Calculated properties

r2SCAN gives HfTi₂Ni₄As₄ in Pm (remark: metallic, and in good metals electrons carry most of the heat) a bulk over shear modulus of 2.03, a longitudinal sound speed of 5.53 km/s, a transverse sound speed of 3.02 km/s, a mean sound speed of 3.36 km/s, a Debye temperature of 407 K and a minimum lattice thermal conductivity of 1.1 W/(m K).
r2SCAN gives Ba₂CaPt₄Zn₃ in P-4m2 (remark: metallic, and in good metals electrons carry most of the heat) a bulk over shear modulus of 4.45, a longitudinal sound speed of 3.05 km/s, a transverse sound speed of 1.27 km/s, a mean sound speed of 1.44 km/s, a Debye temperature of 152 K and a minimum lattice thermal conductivity of 0.39 W/(m K).
r2SCAN gives TiWCo4 in F-43m (remark: metallic, and in good metals electrons carry most of the heat) a bulk over shear modulus of 2.29, a longitudinal sound speed of 5.81 km/s, a transverse sound speed of 3.05 km/s, a mean sound speed of 3.41 km/s, a Debye temperature of 440 K and a minimum lattice thermal conductivity of 1.2 W/(m K).
r2SCAN+rVV10 gives Ba₃Al₂Bi₄ in C2/c a bulk over shear modulus of 2.65, a longitudinal sound speed of 2.68 km/s, a transverse sound speed of 1.34 km/s, a mean sound speed of 1.50 km/s, a Debye temperature of 133 K and a minimum lattice thermal conductivity of 0.26 W/(m K).
r2SCAN+U+rVV10 gives molybdenum tetrafluoride (MoF₄) in P1 a bulk over shear modulus of 2.18, a longitudinal sound speed of 3.94 km/s, a transverse sound speed of 2.11 km/s, a mean sound speed of 2.35 km/s, a Debye temperature of 303 K and a minimum lattice thermal conductivity of 0.85 W/(m K).
r2SCAN+rVV10 gives triniobium octachloride (Nb₃Cl₈) in P-3m1 a bulk over shear modulus of 1.73, a longitudinal sound speed of 3.95 km/s, a transverse sound speed of 2.26 km/s, a mean sound speed of 2.51 km/s, a Debye temperature of 267 K and a minimum lattice thermal conductivity of 0.60 W/(m K).
r2SCAN predicts that calcium magnesium orthosilicate olivine has a bulk over shear modulus of 1.88, a longitudinal sound speed of 7.87 km/s, a transverse sound speed of 4.39 km/s, a mean sound speed of 4.89 km/s, a Debye temperature of 634 K and a minimum lattice thermal conductivity of 1.8 W/(m K). When it is measured, the longitudinal speed of sound is 7.26 km/s (monticellite), the transverse speed of sound is 3.96 km/s (monticellite) and the Debye temperature is 570 K (298 K, from elastic constants).
r2SCAN gives ZrTa8Nb2 in C2/m (remark: metallic, and in good metals electrons carry most of the heat) a bulk over shear modulus of 3.69, a longitudinal sound speed of 4.15 km/s, a transverse sound speed of 1.85 km/s, a mean sound speed of 2.09 km/s, a Debye temperature of 235 K and a minimum lattice thermal conductivity of 0.63 W/(m K).
r2SCAN predicts that CaCuAs in P-6m2 (remark: metallic, and in good metals electrons carry most of the heat) has a bulk over shear modulus of 1.63, a longitudinal sound speed of 5.13 km/s, a transverse sound speed of 2.98 km/s, a mean sound speed of 3.31 km/s, a Debye temperature of 362 K and a minimum lattice thermal conductivity of 0.83 W/(m K).
r2SCAN predicts that AgTiS₂ in P6₃/mmc (remark: metallic, and in good metals electrons carry most of the heat) has a bulk over shear modulus of 3.06, a longitudinal sound speed of 4.86 km/s, a transverse sound speed of 2.32 km/s, a mean sound speed of 2.60 km/s, a Debye temperature of 289 K and a minimum lattice thermal conductivity of 0.74 W/(m K).
r2SCAN predicts that SrMg6In6 in Immm (remark: metallic, and in good metals electrons carry most of the heat) has a bulk over shear modulus of 1.65, a longitudinal sound speed of 4.00 km/s, a transverse sound speed of 2.31 km/s, a mean sound speed of 2.57 km/s, a Debye temperature of 263 K and a minimum lattice thermal conductivity of 0.57 W/(m K).
r2SCAN gives Zr₅NiSn₃ in P6₃/mcm (remark: metallic, and in good metals electrons carry most of the heat) a bulk over shear modulus of 1.83, a longitudinal sound speed of 5.16 km/s, a transverse sound speed of 2.90 km/s, a mean sound speed of 3.23 km/s, a Debye temperature of 348 K and a minimum lattice thermal conductivity of 0.80 W/(m K).
r2SCAN predicts that Y₂Ni₃AlGe₄ in P-4m2 (remark: metallic, and in good metals electrons carry most of the heat) has a bulk over shear modulus of 2.33, a longitudinal sound speed of 5.30 km/s, a transverse sound speed of 2.77 km/s, a mean sound speed of 3.10 km/s, a Debye temperature of 364 K and a minimum lattice thermal conductivity of 0.94 W/(m K).
r2SCAN predicts that MgRh₄Si₆ in I-42m (remark: metallic, and in good metals electrons carry most of the heat) has a bulk over shear modulus of 2.10, a longitudinal sound speed of 6.84 km/s, a transverse sound speed of 3.69 km/s, a mean sound speed of 4.12 km/s, a Debye temperature of 490 K and a minimum lattice thermal conductivity of 1.3 W/(m K).
r2SCAN+U predicts that Sr₂YFe₃O₈ in P4/mmm has a bulk over shear modulus of 2.03, a longitudinal sound speed of 6.82 km/s, a transverse sound speed of 3.72 km/s, a mean sound speed of 4.15 km/s, a Debye temperature of 532 K and a minimum lattice thermal conductivity of 1.5 W/(m K).
r2SCAN predicts that NbZnGa2 in I-4m2 (remark: metallic, and in good metals electrons carry most of the heat) has a bulk over shear modulus of 1.55, a longitudinal sound speed of 5.59 km/s, a transverse sound speed of 3.29 km/s, a mean sound speed of 3.65 km/s, a Debye temperature of 434 K and a minimum lattice thermal conductivity of 1.1 W/(m K).
r2SCAN+rVV10 gives C₄H₁₄F₆N₂O₆P₂U₂ in P2₁/c a bulk over shear modulus of 2.29, a longitudinal sound speed of 4.19 km/s, a transverse sound speed of 2.20 km/s, a mean sound speed of 2.46 km/s, a Debye temperature of 345 K and a minimum lattice thermal conductivity of 1.1 W/(m K).
r2SCAN gives Ag7AlF12 in P-1 a bulk over shear modulus of 3.75, a longitudinal sound speed of 3.36 km/s, a transverse sound speed of 1.49 km/s, a mean sound speed of 1.68 km/s, a Debye temperature of 210 K and a minimum lattice thermal conductivity of 0.62 W/(m K).
r2SCAN gives Zr6RuGa2 in P-62m (remark: metallic, and in good metals electrons carry most of the heat) a bulk over shear modulus of 2.19, a longitudinal sound speed of 5.07 km/s, a transverse sound speed of 2.70 km/s, a mean sound speed of 3.02 km/s, a Debye temperature of 330 K and a minimum lattice thermal conductivity of 0.78 W/(m K).
r2SCAN+rVV10 gives Sr(HSeO3)2 in P-1 a bulk over shear modulus of 1.92, a longitudinal sound speed of 3.82 km/s, a transverse sound speed of 2.12 km/s, a mean sound speed of 2.36 km/s, a Debye temperature of 296 K and a minimum lattice thermal conductivity of 0.79 W/(m K).
r2SCAN+rVV10 predicts that VSb₃Se₈ in R-3m (remark: metallic, and in good metals electrons carry most of the heat) has a bulk over shear modulus of 1.65, a longitudinal sound speed of 3.32 km/s, a transverse sound speed of 1.92 km/s, a mean sound speed of 2.14 km/s, a Debye temperature of 215 K and a minimum lattice thermal conductivity of 0.46 W/(m K).
r2SCAN predicts that BaAu₂Al in Pnma (remark: metallic, and in good metals electrons carry most of the heat) has a bulk over shear modulus of 3.07, a longitudinal sound speed of 3.05 km/s, a transverse sound speed of 1.45 km/s, a mean sound speed of 1.63 km/s, a Debye temperature of 166 K and a minimum lattice thermal conductivity of 0.39 W/(m K).
r2SCAN gives Ba₂Au₄Ge₃Si in P-4m2 (remark: metallic, and in good metals electrons carry most of the heat) a bulk over shear modulus of 2.24, a longitudinal sound speed of 3.53 km/s, a transverse sound speed of 1.87 km/s, a mean sound speed of 2.09 km/s, a Debye temperature of 220 K and a minimum lattice thermal conductivity of 0.51 W/(m K).
r2SCAN+rVV10 gives Sn₆Te₅Se in C2/m a bulk over shear modulus of 1.53, a longitudinal sound speed of 3.73 km/s, a transverse sound speed of 2.20 km/s, a mean sound speed of 2.44 km/s, a Debye temperature of 232 K and a minimum lattice thermal conductivity of 0.46 W/(m K).